Computed values

According to r2SCAN+rVV10, BaAgP (space group P-6m2) has an elastic constant (C11) of 125 GPa, an elastic constant (C12) of 43.9 GPa, an elastic constant (C13) of 25.9 GPa, an elastic constant (C33) of 96.2 GPa and an elastic constant (C44) of 27.9 GPa.

According to r2SCAN, Hf$_{2}$Co$_{2}$In (space group Immm, orthorhombic) has a unscreened plasma energy of free electrons of 3.40 eV, a least unscreened plasma energy over polarisations of 2.70 eV, a lowest plasmon of 14.74 eV, a sunlight absorbed by an opaque piece of 43 %, a daylight through a 10 nm film of 23 % and a width of hyperbolic range of 0.00 eV.